DFT results

crystal & method & change in zero-point energy upon adsorption [eV] & net Bader charge of the adsorbate [e] & work-function difference between the surface with and without the adsorbate, one adsorbate per 1.48 nm² [eV] & highest harmonic wavenumber of the adsorbate [1/cm] \\
\hline
CF2C(OH)CHC(CF3)OH adsorbed on Al/Cu-terminated η2-CuAl(001) (axes b < c < a) & rev-vdW-DF2 & -0.05 & -1.71 & 0.68 & 3360 \\